DFT results

formula & system & functional & displacement of Ge from the lattice site [Å] \\
\hline
gallium monoarsenide & Ge incorporated on the As sublattice, in the q = -1 charge state & r2SCAN meta-GGA & 0.00 \\